Calculated properties

PtAu (P4/mmm, no. 123) was studied in r2SCAN (remark: doubtful), where its ΔE<sub>mix</sub> vs. Fm-3m Pt and Fm-3m Au equals 72.05 meV atom⁻¹.